Simulation summary

* BaCuMnSe3 [Cmcm]: optB88-vdW DOS near EF (about ±0.4 eV) 0.452 states/eV per atom, spin polarization near EF 72.00 %, highest spin magnetic moment among all atomic sites 3.957 Bohr magnetons
* Cs3H2F [I4/mmm], (100) face, 6.5 Å film: HSE06 hybrid DFT calculated minimum direct band gap 2.633 eV
* LaYPS [R3m], (11-20) face, 6.1 Å film: HSE06 hybrid DFT (remark: doubtful: it includes the strain energy of another functional's geometry) γ_surf 1.29 J m⁻²
* HgO [P3221], Au substituting for Hg, 1 in 12: r²SCAN+D3(BJ) (remark: doubtful) average bond length at the dopant site (2 nearest neighbors) 2.032 angstrom
* AuCuF6 [P2_1/c]: DFT (PBEsol) softest optical mode frequency at q = 0 (negative if unstable) 59.62 cm⁻¹
* Rb2In2As2O [C2/m], N at the O position, 1 in 4: DFT (PBEsol) calculated energy separation between the highest filled and lowest empty states 0.000 eV
* AgIn5S4Se4 [P-42m], neutral In vacancy (next to 4 S), 28-atom cell: HLE16 (remark: doubtful: the moment doesn't fit the electron count, so bands are partly filled on this k-mesh) net spin magnetisation per cell 0.665 Bohr magnetons, highest spin magnetic moment among all atomic sites 0.197 Bohr magnetons
* CdZn2HgS3Se [P1]: MACE-MPA-0 (machine-learned potential) ΔHf -0.56 eV/atom
* Zr4Ag3Pd5Sn4 [P-43m]: r2SCAN meta-GGA volume per atom 18.5 Å³ per atom
* SrMnSb2 [P4/nmm], (101) face, 4.1 Å film: DFT-LDA (remark: not the ground state) DOS near EF (about ±0.2 eV) 0.648 states/eV per atom, spin polarization near EF -36.71 %, highest spin magnetic moment among all atomic sites 3.353 Bohr magnetons
* Ag2SnTiS4 [Pmn21], (110) surface, 10.5 Å film: DFT (PBEsol) ionization potential 5.42 eV
* HFeO2 [P1], Zn at the Fe position (site 2 of 2), 1 in 16: HSE06 hybrid DFT (remark: doubtful: the run may have ended in a false, metastable or unconverged electronic or spin state) calculated largest spacing between adjacent energy levels near the Fermi level 1.362 eV, calculated energy separation between the highest filled and lowest empty states 1.362 eV, net spin magnetisation per cell 2 Bohr magnetons
* LaScC [Pmmn]: MS-PBEl DOS near EF (about ±0.4 eV) 0.852 states/eV per atom
* PbSn2S3 [P-3m1], In at the Pb position, 1 in 4: HSE06 hybrid DFT calculated energy separation between the highest filled and lowest empty states 0.000 eV
* La6AuGa [C2/m], Li substituting for Au, 1 in 4: HSE06 hybrid DFT ΔE_sub 1.23 eV
* Ta2W3Mo2, (10-11)-oriented slab, about 11 Å thick (on the ordered crystal's own axes), with Ti for the outermost Ta: DFT (PBEsol) work function φ 3.77 eV
* A15 Cr3Ge: DFT (PBEsol) volume per atom 11.6 Å³ per atom
* LaInOSe2 [P4/nmm], (100) face, 6.1 Å film: HLE17 ionization potential 5.45 eV
* Rb2AuCuTe2 [C2/m], (010) face, 8.1 Å film: MGGAC calculated band-gap energy 0.30 eV
* NiFe [I41/amd], (001) surface, 12.4 Å film: PBEsol+SOC net magnetic moment μ 1.73 Bohr magnetons per atom
* TiPdP [Pnma], (001) surface, 3.6 Å film: DFT (PBEsol) γ_surf 2.04 J m⁻²
* Sn2Si5C [Cm], (010) face, 3.9 Å film: DFT (PBEsol) calculated minimum direct band gap 0.541 eV
* Zr4CoPt [I422], (100) face, 13.0 Å film: SOGGA work function φ 2.96 eV
* MgCdZn2O4 [I-4m2], (100) face, 6.6 Å film: HSEsol calculated minimum direct band gap 2.889 eV
* HgZnTe2 [P3m1]: MACE-MPA-0 (machine-learned potential) volume per atom 33.2 Å³ per atom
* Sr2Pd4PAs3 [P-4m2]: DFT (PBEsol) DOS near EF (about ±0.4 eV) 0.493 states/eV per atom
* NbRuP [Pnma], (001) surface, 7.1 Å film: HSE06 hybrid DFT (remark: doubtful: it includes the strain energy of another functional's geometry) γ_surf 2.96 J m⁻²
* Al3P2As [Pm], neutral Li interstitial, 48-atom cell: r2SCAN meta-GGA maximum host-atom displacement 0.067 angstrom
* PtNiCu2 [I4/mmm], Pd substituting for Ni, 1 in 8: r2SCAN meta-GGA ΔE_sub -0.26 eV
* Mg2AuAg [P4/mmm], neutral Au-site vacancy, 32-atom cell: r2SCAN meta-GGA DOS near EF (about ±0.4 eV) 0.271 states/eV per atom
* SrPtAuAl5 [Imm2], (100) surface, 6.2 Å film: r2SCAN meta-GGA work function φ 3.98 eV
* BaFe2H6 [P6/mmm]: HSE06 hybrid DFT DOS near EF (about ±0.2 eV) 0.113 states/eV per atom, spin polarization near EF -58.68 %, highest spin magnetic moment among all atomic sites 2.604 Bohr magnetons